Calculated properties

B2GP-PLYP-D3(BJ)//ωB97X-D3(BJ) predicts that the Te(NH₂)⁺ + Cl + 2e⁻ channel in electron ionization of gaseous TeCl(NH₂) (remark: not checked against measurements; a ground state's spin is unsure) has a thermodynamic energy threshold E_thr at 0 K of 10.78 eV.

a collision-limit estimate on ωB97M(2)//PBE0-D3(BJ) predicts that the gas-phase reaction HfH4 → HfH3 + H (remark: not checked against measurements) has a log10 of the upper limit to the high-pressure-limit rate constant (s⁻¹) at 200 °C of -19.3, a log10 of the upper limit to the high-pressure-limit rate constant (s⁻¹) at 300 °C of -13.0 and a log10 of the upper limit to the high-pressure-limit rate constant (s⁻¹) at 400 °C of -8.5.

r2SCAN+rVV10 gives tetragonal (P42/nmc) ZrO2 with Gd on 6.25% of the cation sites and compensating vacancies on 1.56% of the O sites (clamped to the polar phase's (001) plane at -3% biaxial strain, in its own lowest orientation, one quasi-random Zr30Gd2O63 cell) (remark: not checked against measurements; 4f levels left out) a calculated band gap (counting any defect levels) of 4.34 eV.

rev-vdW-DF2//r2SCAN+rVV10 gives an inhibitor layer of trimethoxy(propyl)silane (bound by Si(nPr)(OMe)3 → SiC5H13O2* + CH2O* + ½ H2) on bare Mo(110) (1.54 nm² cell) (remark: r2SCAN+rVV10 missed its lab check on layers' densities and losses; the first product reacted further) a saturation uptake per unit area, until sites run out or further molecules gain over 1.5 eV less than the first of 2.0 molecules per nm².

PW6B95-D3(BJ)//ωB97X-D3(BJ) predicts that the prereaction complex for the ligand exchange TaF₅(g) + SiH₂Cl₂(g) → TaClF₄(g) + SiH₂ClF(g) (total electron spin 0) (remark: not checked against measurements) has an enthalpy relative to the separated reactants at 298 K of -29.9 kJ mol⁻¹.

ωB97M-V//r2SCAN+rVV10 predicts that H2O2 adsorbed on hydroxylated anatase TiO2(001), with 4.7 terminal OH per nm² (coverage 0.78 per nm², intact) (remark: not checked against measurements; the real surface's reconstruction is left out) has a binding energy to the surface (negative if bound) of -0.71 eV.

scalar-relativistic r2SCAN gives an isolated pair of neutral Sc and Cu atoms (lowest electronic state found, relative to the separate atoms) (remark: not checked against measurements) an interatomic potential at 1.8 Å of 0.217 eV, an interatomic potential at 2 Å of -1.141 eV and an interatomic potential at 2.2 Å of -1.830 eV.

HSE06 predicts that W_{Zr} in Pb₂ZrTiO₆ (lead zirconate titanate 50/50) (R3m) (remark: spin-orbit coupling matters here, and is left out; less sure for a partly filled d or f shell; the host's gap is unsure) has a double donor level (+2/+1) above Ev of 3.00 eV, a double donor level (+2/+1) below Ec of 0.93 eV, a donor level (+1/0) above Ev of 3.26 eV and a donor level (+1/0) below Ec of 0.66 eV.

harmonic transition-state theory on r2SCAN+rVV10//rev-vdW-DF2 gives the loss of one H atom from adsorbed CH₃C(O)CHC(CH₂)O to the Rh(111) surface, leaving CH₂C(O)CHC(CH₂)O* and H* (remark: the same calculation in rev-vdW-DF2 missed its lab check on barriers; the slab's lower magnetic state isn't used) a decadic logarithm of the forward rate coefficient in s⁻¹ at 200 °C of 11.3, a decadic logarithm of the forward rate coefficient in s⁻¹ at 300 °C of 11.5, a decadic logarithm of the forward rate coefficient in s⁻¹ at 400 °C of 11.6 and a log10 of the reverse rate constant in s⁻¹ at 300 °C, per site at unit coverages of 7.1.

LC-ωPBE-D3(BJ)/SMD//B3LYP-D4 gives the aqueous oxidation of the Si-H bond of SiH(GeH3)F-H (a cluster model of SiGe) by H2O2 (3 further explicit waters, etchant at 1 mol/L, multistep oxidation) (remark: this method missed its lab check; in ωB97M-V/SMD it lies below a neighboring minimum, so is no barrier from that side) a ΔG‡(TS1) vs. separated reactants (Si–O formation + H transfer, 25 °C) of 31.5 kJ mol⁻¹.

r2SCAN+rVV10 predicts that the band of the bend of SiH bonded to three Si (4 modes per cell) at the reacting site after the step Si-H* + SiMe3(NMe2) → Si-SiMe3* + HNMe2 on H-terminated Si(110) (one H per surface Si atom) (A_cell = 1.3 nm²) (remark: the product may have lower forms) has an ω_harm (lowest mode of the band) of 599 cm-1 and a highest harmonic normal-mode frequency within the band of 660 cm-1.

HSE06 on r2SCAN geometries predicts that an O atom (bonded to 1 In and 3 Zn at 1.92 to 2.17 Å) in low-density amorphous InGaZnO₄ (5.24 g/cm³) (defect-free, melt-quenched sample 5) (remark: such values missed their lab check; a learned potential made the glass) has a nuclear quadrupole coupling constant C_Q of ¹⁷O of -2.37 MHz.

CCSD(T)//ωB97X-D3(BJ) gives the gas-phase dissociative electron attachment e⁻ + acnac → CH3C(O)CHC(CH3)NCH2 + H⁻ (parent molecule: the neutral radical of the 4-methylamino-3-penten-2-onato ligand) (remark: not checked against measurements) a thermodynamic energy threshold E_thr at 0 K of 1.16 eV.

rev-vdW-DF2 gives Ru(EtCp) adsorbed on Ru(0001) a nearest-neighbor distance from adsorbate Ru to surface Ru of 2.43 angstrom, a longest intra-adsorbate C-C bond length of 1.52 angstrom and a d_max(Ru-C) within the adsorbate of 2.30 angstrom.

HSE06 (partly with r2SCAN force constants) + T-matrix predicts that Pt_{Ga} in GaAs (gallium monoarsenide) (charge state -1) (remark: not checked against measurements; the defect's scattering is probably a little low; a weak resonance can come from the cell's size; rough, as its electronic state depends on the k-points; the force constants are rough) has a resonant frequency of phonon–defect scattering of 1.2 THz.

harmonic transition-state theory on RPBE//rev-vdW-DF2 predicts that the reaction SiBr2Cl2* → SiBr2Cl* + Cl* on Si-terminated C54-TiSi2(111) has a log10 of the reverse rate constant in s⁻¹ at 300 °C, per site at unit coverages of 1.9 and a log10 of the fraction of gas-phase collisions with the surface that lead to reaction at 300 °C of -14.1.

rev-vdW-DF2 predicts that solid Si2H6O (SMILES [SiH3]O[SiH3]) (crystalline molecular solid of P212121 symmetry, 4 formula units per primitive unit cell) (remark: this method missed its lab check on differences between like compounds; probably too high, as the crystal has no thermal expansion or disorder) has a ΔS_sub(298 K, 1 bar) of 174 J/(mol K).

ωB97X-D3(BJ) gives an intermediate formed when MoF₆ undergoes gas-phase ligand exchange with TiCl₄ to yield MoClF₅ and TiCl₃F (singlet, both breaking and forming bonds present) a Mo–F separation for the bond that undergoes scission in the reaction of 2.05 angstrom, a Mayer bond order of the Mo–F bond broken in the reaction of 0.45, a Ti–Cl separation for the bond that undergoes scission in the reaction of 2.37 angstrom, a Mayer bond order of the Ti–Cl bond broken in the reaction of 0.64, a r(Mo–Cl) for the bond made in the reaction of 2.58 angstrom and a bond order (Mayer) of the Mo–Cl bond formed on going from reactants to products of 0.67.

transition-state theory on CCSD(T)//PBE0-D3(BJ) predicts that the gas-phase reaction Zr(nBu)(NMe2)3 → ZrH(NMe2)3 + C4H8 (C4H8: 1-butene) (remark: not checked against measurements) has a log10(k∞/s⁻¹) at 200 °C of -1.6, a log10(k∞/s⁻¹) at 300 °C of 0.9 and a log10(k∞/s⁻¹) at 400 °C of 2.7.

r2SCAN gives h-BN-like AlN constrained to flat layers with 8.33% cation-site B forming continuous columns along [0001] (unstrained Al₄₄B₄N₄₈ supercell) (remark: not checked against measurements) an a of 3.220 angstrom and a unit-cell dimension along the c axis of 4.206 angstrom.

a collision-limit estimate on PBE0-D3(BJ) predicts that the gas-phase reaction SnCl4 → SnCl3 + Cl (remark: not checked against measurements) has a log10 of the upper limit to the high-pressure-limit rate constant (s⁻¹) at 200 °C of -19.9, a log10 of the upper limit to the high-pressure-limit rate constant (s⁻¹) at 300 °C of -13.4 and a log10 of the upper limit to the high-pressure-limit rate constant (s⁻¹) at 400 °C of -8.8.

r2SCAN + SOC predicts that YRh₃B₂ (P6/mmm) (at the r2SCAN equilibrium geometry) has a Fermi velocity averaged over the Fermi surface of 6.16 ×10⁵ m/s.

r2SCAN+rVV10 predicts that a surface O atom (bonded to 3 Hf; 4.7 Å below the adsorbate-free surface's top heavy atom; one of 3 alike) beside intact adsorbed acetylacetone (enol) on fluorinated (1̄11) surface of monoclinic HfO₂ with 18.3 F atoms per nm² (adsorbed at a surface density of 0.76 × 10¹⁴ per cm²) (remark: the surface is metastable, as it has a lower form; a bond of the surface opens) has a shortest O-Hf bond distance of 2.04 angstrom and a longest O–Hf bond length of 2.10 angstrom.

PBE0-D3(BJ)//ωB97X-D3(BJ) gives the gas-phase reaction Hf(CH3)2Cp2 + cyclo[CH2SiH2CH2SiH2] → Hf(CH2SiH2CH2SiH2CH3)(CH3)Cp2 (second reactant: a molecular model of a carbosilane ring of two Si; surface modeled: a low-k organosilicate) (remark: not checked against measurements; another of the model's groups binds in the highest saddle, which may lie too low) an enthalpic barrier at 298 K from infinitely separated reactants along the singlet reaction path of 143.5 kJ mol⁻¹.

transition-state theory on r2SCAN-D4//PBE0-D3(BJ) with Lindemann falloff gives the gas-phase reaction BH2N(C(CH3)(NCH(CH3)2))(CH(CH3)2) → CH3CH(CH3)NC(CH3)NC(CH3)CH3 + BH3 (remark: the same calculation in ωB97M-V missed its lab check on main-group rates; the saddle lies below the separated products) a log₁₀ kub (s⁻¹), upper bound at T = 300 °C and p(N₂) = 100 Pa of -3.6.

LDA predicts that polar orthorhombic (Pca21) Hf0.5Zr0.5O2 with Sn on 6.25% of the cation sites and uncompensated vacancies on 3.12% of the O sites (stress-free, one quasi-random Hf15Zr15Sn2O62 cell, single domain, axis 1 the long one and 3 along the polarization as counted from fluorite) (remark: not checked against measurements) has a piezoelectric coefficient e33 of -1.45 C/m², a piezoelectric coefficient e31 of -1.35 C/m², a piezoelectric coefficient e32 of -1.70 C/m², a piezoelectric coefficient e15 of -0.22 C/m² and a piezoelectric coefficient e24 of 0.68 C/m².

ωB97M-V/SMD//B3LYP-D4 gives the cleavage of the Si–N bond of the silicon nitride cluster model Si(OH)₃-NHSiF₃ by H₃PO₄ in aqueous solution (associative pathway, 3 additional explicit waters, etchant concentration 1 mol/L) (remark: this method missed its lab check) a ΔEel(separated reactants → reactant complex) of -49.8 kJ mol⁻¹, an Eel(TS1, Si-O formation) − Eel(separated reactants) of -25.3 kJ mol⁻¹, an electronic energy of INT1 (adduct) relative to the isolated reactants of -41.6 kJ mol⁻¹, an electronic energy of the hydrogen-transfer transition state (TS2) referenced to the infinitely separated reactants of -21.4 kJ mol⁻¹, an electronic energy ΔE of intermediate 2 (adduct) referenced to the free reactants of -44.1 kJ mol⁻¹ and an electronic energy of the third saddle point (H transfer) relative to the separated-reactant limit of -3.3 kJ mol⁻¹.

PBE0-D3(BJ)//ωB97X-D3(BJ) gives the gas-phase dissociation SnH2(PMe3) → SnH2 + PMe3 (remark: not checked against measurements) a BDE(0 K) of 1.31 eV.

transition-state theory on HSE06-D3(BJ)//r2SCAN+rVV10 predicts that the reaction O-H* + Hf(MeCp)2Me(OMe) → O-Hf(MeCp)2Me* + MeOH (Hf(MeCp)2Me(OMe) = methoxo(methyl)bis(methylcyclopentadienyl)hafnium) at a full inhibitor layer of acetic acid (bound by AcOH + OH* → C2H3O2* + H2O; 3.4 per nm²) on amorphous SiO₂ surface bearing 4.1 OH groups per nm² (1.45 nm² slab cell, gas phase at 10 Pa) (remark: not checked against measurements; a spectator ligand has slipped on or left its metal; from a constrained structure, not a true saddle; one patch of a glass that a learned potential made; the slab has a lower form; with estimated vibrations) has a common logarithm of the net per-site reaction rate in s⁻¹ at 150 °C, competition from other reactions ignored of -20.8, a common logarithm of the net per-site reaction rate in s⁻¹ at 250 °C, competition from other reactions ignored of -17.7 and a common logarithm of the net per-site reaction rate in s⁻¹ at 350 °C, competition from other reactions ignored of -15.7.

r2SCAN+rVV10 gives the reaction Ru(C6H6)(chd) → Ru(C6H6)* + chd (Ru(C6H6)(chd) = (benzene)(1,3-cyclohexadiene)ruthenium) on amorphous Ta2O5 with 4.7 OH per nm² (1.27 nm² cell) (remark: this method missed its lab check on barriers; a lower path may exist; one patch of a glass that a learned potential made; the saddle may be that of another motion; the slab has a lower form) an activation barrier relative to the adsorbed state of 2.46 eV and a transition-state energy relative to the separated reactants of 1.22 eV.

LAK on r2SCAN geometries gives an O atom (bonded to 3 In and 1 Ga; 3.80 Å from the defect) at interstitial H (charge -1; as a hydroxyl; nearest metals Ga at 2.3 Å, Zn at 2.5 Å, Ga at 2.6 Å, In at 2.8 Å and In at 2.8 Å) in amorphous In-Ga-Zn oxide (In:Ga:Zn = 3:2:1) (remark: such values missed their lab check; a learned potential made the glass; metals trap two of the electrons, and in HSE06 such forms are almost never as stable as charge +1; includes a lasting rearrangement of the glass) a nuclear quadrupole coupling constant C_Q of ¹⁷O of 2.08 MHz.

LAK + Boltzmann transport with a constant relaxation time predicts that LaPd₂Ga (Pnma) (r2SCAN-relaxed structure, c < b < a) (remark: the same calculation in r2SCAN missed its lab check on Hall coefficients for a constant mean free path; a component's sign depends on the scattering that is assumed) has an ordinary RH at 295 K (H ∥ a, low-field limit, negative if electron-like) of 5.17 ×10⁻¹⁰ m³/C, an ordinary Hall coefficient for B ∥ b and ωcτ ≪ 1 at 295 K (RH < 0 for electrons) of 2.10 ×10⁻¹⁰ m³/C, a RH (ordinary, B → 0, B ∥ c, T = 295 K, negative if electron-like) of 4.89 ×10⁻¹⁰ m³/C and an ordinary ⟨RH⟩ (295 K, B → 0, orientation average) of 4.05 ×10⁻¹⁰ m³/C.